First-principles data

[DFT-r2SCAN] ZnTaNbN4 (Imma): ΔE_f = -0.9 eV/atom
[DFT-r2SCAN] ordered MoSe1.5Te0.5 (C2/m), two-dimensional (2D) nanosheet, 1-layer-thick film (remark: doubtful: it includes the strain energy of another functional's geometry): ΔE_f = -0.6 eV/atom
[AM05] Mg3Hf2ZrNi3 (Amm2) (remark: doubtful: it includes the strain energy of another functional's geometry): ΔE_f = -0.1 eV/atom
[DFT-HSE06] ordered GaP0.6Sb0.4 (Imm2): ΔE_f = -0.4 eV/atom
[SevenNet-l3i5 (machine-learned potential)] Zr8Ir5RhCo2 (Cm): ΔE_f = -0.7 eV/atom
[vdW-DF-cx] BaCoGa6 (P4/mmm) (remark: doubtful: it includes the strain energy of another functional's geometry): ΔE_f = -0.4 eV/atom
[DFT-PBEsol] W2MoCrC3N (P1): ΔE_f = -0.2 eV/atom
[DFT-HSE06] ScPtNiSn (F-43m) (remark: doubtful: it includes the strain energy of another functional's geometry): ΔE_f = -0.9 eV/atom
[DFT (LDA)] TaNbPd6 (P-6m2): ΔE_f = -0.5 eV/atom
[r2SCAN+D4] La5As4S (I4/mmm): ΔE_f = -2.0 eV/atom
[DFT (LDA)] ordered Cd0.8Zn0.2S0.6Se0.4 (Cm) (remark: doubtful: it includes the strain energy of another functional's geometry): ΔE_f = -0.6 eV/atom
[SCAN] AuAlSe2 (I-42d): ΔE_f = -0.5 eV/atom
[HSE06+D3(BJ)] RhTeBr (P3m1) (remark: doubtful: it includes the strain energy of another functional's geometry): ΔE_f = -0.7 eV/atom
[DFT-PBEsol] Y2Pd2Pt4Si (C2/m): ΔE_f = -1.0 eV/atom
[r2SCAN+SOC] Cs2AuCuSe2 (C2/m) (remark: doubtful: it includes the strain energy of another functional's geometry): ΔE_f = -0.9 eV/atom
[DFT-r2SCAN] Pt2Cu (I4/mmm): ΔE_f = -0.1 eV/atom
[DFT-r2SCAN] FePtMn6 (P-6m2) (remark: doubtful: it includes the strain energy of another functional's geometry): ΔE_f = 0.4 eV/atom
[DFT-r2SCAN] Sr2Y2O5 (C2/m): ΔE_f = -3.5 eV/atom
[PET-OMat-S (machine-learned potential)] Tl2WCl4Br2 (C2/m): ΔE_f = -1.0 eV/atom
[DFT-PBEsol] Ru5Ni2Al7 (P4/mmm): ΔE_f = -0.7 eV/atom
[DFT (LDA)] ordered Al0.25In0.25Ga0.5P0.25Sb0.75 (Pm) (remark: doubtful: it includes the strain energy of another functional's geometry): ΔE_f = -0.1 eV/atom
[DFT (LDA)] VW4Sn (Amm2) (remark: doubtful: it includes the strain energy of another functional's geometry): ΔE_f = 0.3 eV/atom
[MS1] Cs4TeHI (I4mm) (remark: doubtful: it includes the strain energy of another functional's geometry): ΔE_f = -1.0 eV/atom
[MACE-MPA-0 (machine-learned potential)] Zn6S5Se (R3): ΔE_f = -0.8 eV/atom
[DFT-r2SCAN] ordered Sn0.25Ge0.5Si0.25Se0.25S1.75 (P1): ΔE_f = -0.5 eV/atom
[optB86b-vdW] Cs3KAg2As2 (Pm): ΔE_f = -0.4 eV/atom
[DFT (LDA)] TiMoAl2 (Imm2) (remark: doubtful: it includes the strain energy of another functional's geometry): ΔE_f = -0.3 eV/atom
[PET-MAD-S 1.6 (machine-learned potential)] CuAg3Ge4P4S4 (R3m): ΔE_f = -0.2 eV/atom
[DFT-HSE06] Mg3Au2In (P4/mmm) (remark: doubtful: it includes the strain energy of another functional's geometry): ΔE_f = -0.4 eV/atom
[r2SCAN+D3(BJ)-ATM] ScHfTaO6 (P42nm): ΔE_f = -3.6 eV/atom
[DFT (LDA)] Y3MnAl3Si2 (P-62m) (remark: not the ground state; doubtful: it includes the strain energy of another functional's geometry): ΔE_f = -0.7 eV/atom
[vdW-DF2] ordered Fr4Hf0.5Zr0.5Te4 (Amm2) (remark: doubtful: it includes the strain energy of another functional's geometry): ΔE_f = -1.1 eV/atom